Computed values

With TASK, we obtain for V_O defect in the interface region of a-SiO2 on a-InGaZnO4, interface model 2 (a-InGaZnO4 side of interface 1, d = 6.6 Å) (remark: one site in one model; a metastable level in HSE06; the same calculation in HSE06 missed its lab check) a trap energy E_T − E_V for the +1/0 transition, with respect to the a-InGaZnO4 valence band of 1.19 eV.
With HISS, we obtain for V_O with added N near the a-Al2O3/a-InGaZnO4 interface (a-InGaZnO4 side of interface 1, d = 2.4 Å) (remark: one site in one model; a metastable level in HSE06; the same calculation in HSE06 missed its lab check) a trap energy E_T − E_V for the 0/-1 transition, with respect to the a-InGaZnO4 valence band of 2.33 eV.